Calculated properties

optB86b-vdW on r2SCAN geometries run on orthorhombic rhodium silicide RhSi [No. 62], vacancy-assisted Au migration, Si-site species + V_Si pair, cell setting with b < a < c (remark: not checked against measurements; activation energies built on it missed their lab check) finished: migration barrier (along [010]) = 0.82 eV, upper bound on the migration barrier (in all three dimensions) = 2.01 eV, top of the highest hop in which the guest moves (above the lowest guest-vacancy pair) = 0.21 eV
DFT (PBEsol) run on cubic Sc2O3 [Ia-3], La migration by the interstitial mechanism, path: the lowest for long-range travel, charge +3 (remark: not checked against measurements) finished: migration barrier = 2.50 eV
optB86b-vdW on r2SCAN geometries run on cubic hafnium carbide HfC [No. 225], Ni(i) migration (remark: not checked against measurements) finished: migration barrier (in all three dimensions) = 1.17 eV, solution energy at the highest saddle (against bulk Ni) = 6.14 eV
optB86b-vdW on r2SCAN geometries run on hexagonal Ti3SiC2 [No. 194], vacancy-assisted Re migration, on the Si sublattice, in a pair with one Si vacancy (remark: not checked against measurements; activation energies built on it missed their lab check) finished: migration barrier (within the (001) plane) = 0.85 eV, top of the highest hop in which the guest moves (above the lowest guest-vacancy pair) = 0.85 eV
optB86b-vdW on r2SCAN geometries run on hexagonal tungsten carbide WC [No. 187], vacancy-assisted Ir migration, on the W sublattice, in a pair with one W vacancy (remark: not checked against measurements; activation energies built on it missed their lab check) finished: migration barrier (within the (001) plane) = 4.20 eV, upper bound on the migration barrier (in all three dimensions) = 4.34 eV, top of the highest hop in which the guest moves (above the lowest guest-vacancy pair) = 4.20 eV
DFT (PBEsol) run on Σ3 (112)[1-10] symmetric tilt grain-boundary diffusion of the substitutional Si–vacancy pair, vacancy on Ru sites, in CsCl-type RuAl (remark: not checked against measurements; the defect's lowest form includes an antisite, and might come apart; a path might leave an antisite behind) finished: migration barrier (along [1-10]) = 2.37 eV, migration barrier (along [11-1]) = 2.86 eV
optB86b-vdW on r2SCAN geometries run on cubic tantalum carbide TaC [No. 225], Sn(i) migration (remark: not checked against measurements) finished: migration barrier (in all three dimensions) = 3.99 eV, solution energy at the highest saddle (against bulk Sn) = 16.79 eV, energy of the true interstitial above the lowest form, where it takes a host atom's site = 2.57 eV, migration barrier as a true interstitial, never resting on a host atom's site = 1.41 eV
DFT (PBEsol) run on rock-salt ZrN, diffusion of Zr-site Ag via Zr vacancies, path: the lowest for long-range travel (remark: not checked against measurements) finished: migration barrier = 3.40 eV
PBEsol on r2SCAN geometries run on IrSi [Pnma], Li migration by the vacancy mechanism, on Si's site, paired with a vacancy of Si, axes b < a < c (remark: not checked against measurements; activation energies built on it missed their lab check) finished: migration barrier (along [010]) = 0.81 eV, upper bound on the migration barrier (in all three dimensions) = 1.61 eV, top of the highest hop in which the guest moves (above the lowest guest-vacancy pair) = 0.18 eV
optB86b-vdW on r2SCAN geometries run on cubic nickel silicide NiSi2 [No. 225], Ti(i) migration (remark: not checked against measurements; a lower path may be missing) finished: migration barrier (in all three dimensions) = 4.57 eV, solution energy at the highest saddle (against bulk Ti) = 3.92 eV
r2SCAN meta-GGA run on diffusion of the interstitial N along the (111) twin boundary in MnP-type NiSi (remark: not checked against measurements) finished: migration barrier (along [1-10]) = 1.66 eV, migration barrier (in the plane, perpendicular to [1-10]) = 1.66 eV, migration barrier in the easiest direction minus the bulk's = 0.77 eV, migration barrier in the easiest direction minus the bulk's, plus the segregation energy = -0.33 eV
DFT (PBEsol) run on cubic Y2O3 [Ia-3], P migration by the interstitial mechanism, path: the lowest for long-range travel, charge -1 (remark: not checked against measurements) finished: migration barrier = 1.05 eV
DFT (PBEsol) run on theta-Al2O3, Co(i) migration, path: the lowest for long-range travel along one line, charge 0 (remark: not checked against measurements) finished: migration barrier = 0.07 eV
PBEsol on r2SCAN geometries run on trigonal tungsten carbide W2C [No. 162], vacancy-assisted La migration, on the W sublattice, in a pair with one W vacancy (remark: not checked against measurements; activation energies built on it missed their lab check) finished: migration barrier (within the (001) plane) = 4.50 eV, upper bound on the migration barrier (in all three dimensions) = 4.81 eV, top of the highest hop in which the guest moves (above the lowest guest-vacancy pair) = 4.16 eV
r2SCAN meta-GGA run on wurtzite BeO, Ar(i) migration, path: the lowest for long-range travel, charge 0 (remark: not checked against measurements) finished: migration barrier = 1.25 eV
r2SCAN meta-GGA run on hexagonal tantalum nitride TaN [No. 189], vacancy-assisted Fe migration, on the Ta sublattice, in a pair with one Ta vacancy (remark: not checked against measurements; activation energies built on it missed their lab check) finished: migration barrier (along [001]) = 3.59 eV, upper bound on the migration barrier (within the (001) plane) = 4.11 eV, upper bound on the migration barrier (in all three dimensions) = 5.08 eV, top of the highest hop in which the guest moves (above the lowest guest-vacancy pair) = 2.67 eV